Calculated properties

Compound; Symmetry; Method; Formation energy from the elements [eV/atom]
Lu₄CS₃; I4/mmm; N12; -1.4